With transition-state theory on r2SCAN+rVV10, we obtain for H2 adsorbed on a full inhibitor layer of ethanol (bound by EtOH + OH* → C2H5O* + H2O; 3.4 per nm²) on a-SiO2 with an OH site density of 4.1 sites/nm² (slab cell with a surface area of 1.45 nm²) (remark: this method missed its lab check on layers' densities and losses; one patch of a glass that a learned potential made; the slab has a lower form) an Arrhenius E_a for molecular desorption at 250 °C of 0.01 eV, a log10(A_des / s⁻¹) for molecular desorption at 250 °C of 12.3, a log10 of the first-order rate constant for molecular desorption in s⁻¹ at 150 °C of 12.1, a log10 of the first-order rate constant for molecular desorption in s⁻¹ at 250 °C of 12.2, a log10 of the first-order rate constant for molecular desorption in s⁻¹ at 350 °C of 12.2 and a log10 of the first-order rate constant for molecular desorption in s⁻¹ at 450 °C of 12.2.